When one impact of a neutral 15 eV He atom on adsorbate-free W(100) (0° off-normal, 0 K slab, initial line of flight 1.18 Å from W in the top layer and 1.37 Å from W at z = 1.5 Å, depth z positive into the slab from the outermost host atom) is calculated with r²SCAN molecular dynamics (remark: one trajectory, not a mean), the kinetic energy of the impinging particle at a simulation time of 264.1 fs is 0.92 eV.

We ran r²SCAN molecular dynamics on one impact of a neutral 50 eV Ar atom on Si(100)-(2×1), with one Cl on each dimer atom (incident at 75° from the normal, on a line that passes 1.52 Å from Cl 1.9 Å above the top and 0.90 Å from Cl 1.9 Å above the top, slab at 0 K, depths below the host's highest atom, negative above it) (remark: one trajectory, not a mean) and found that its kinetic energy of the impinging particle at a simulation time of 25.9 fs is 49.83 eV, its kinetic energy of the impinging particle at a simulation time of 30.1 fs is 49.81 eV, its kinetic energy of the impinging particle at a simulation time of 51.1 fs is 48.46 eV, its kinetic energy of the impinging particle at a simulation time of 58 fs is 43.18 eV, its kinetic energy of the impinging particle at a simulation time of 68.8 fs is 44.86 eV and its kinetic energy of the impinging particle at a simulation time of 96.5 fs is 41.30 eV.

When one impact of a neutral 6.8 eV Xe atom on bare Pt(111) (incident at 45° from the normal, on a line that passes 1.59 Å from Pt at the top and 1.69 Å from Pt at the top, slab at 0 K, depths below the host's highest atom, negative above it) is calculated with r²SCAN molecular dynamics (remark: one trajectory, not a mean), the kinetic energy of the impinging particle at a simulation time of 1.3 fs is 6.87 eV, the kinetic energy of the impinging particle at a simulation time of 24 fs is 6.90 eV, the kinetic energy of the impinging particle at a simulation time of 44.4 fs is 6.90 eV, the kinetic energy of the impinging particle at a simulation time of 64.9 fs is 6.74 eV, the kinetic energy of the impinging particle at a simulation time of 85.8 fs is 6.16 eV and the kinetic energy of the impinging particle at a simulation time of 108.6 fs is 4.38 eV.

When one impact of a neutral 35 eV Ar atom on bare (-111)-oriented monoclinic HfO2 surface (incident along the normal, aimed at a point 0.1 Å from the highest Hf atom, on a line that passes 1.69 Å from O at the top and 0.10 Å from Hf 0.9 Å below the top, slab at 0 K, depths below the host's highest atom, negative above it) is calculated with r²SCAN molecular dynamics (remark: one trajectory, not a mean), the kinetic energy of the impinging particle at a simulation time of 32.7 fs is 11.36 eV, the kinetic energy of the impinging particle at a simulation time of 40.7 fs is 15.21 eV, the kinetic energy of the impinging particle at a simulation time of 48.3 fs is 15.53 eV and the kinetic energy of the impinging particle at a simulation time of 55.8 fs is 15.56 eV.